Computed values

compound & symmetry & functional & density-of-states mass of the holes in HSE06 [mₑ] \\
\hline
Ag$_{2}$BaS$_{4}$Sn & I222 & HSE06 with spin-orbit coupling where it matters, at 300 K & 0.47 \\